Simulation summary

monoclinic ZrO2 [P21/c], complex formed by a Ta atom occupying a Zr lattice site and a La atom occupying a Zr lattice site (Ta_Zr–La_Zr), charge +1, spin 1/2, about C1 symmetry, nucleus: Zr with 7 O at 2.01 to 2.71 Å, 2.71 Å from the atom with the most spin | DFT-HSE06 (remark: hardly checked against measurements for such a metal; a lower, rearranged state exists; the isotropic part is numerically unsure by about 3 MHz; the isotropic part lacks core polarization) | smallest-magnitude principal value of the ⁹¹Zr hyperfine tensor 8.23 MHz | ⁹¹Zr principal hyperfine coupling constant of intermediate magnitude 9.04 MHz | zirconium-91 principal hyperfine coupling (largest in magnitude) 10.2 MHz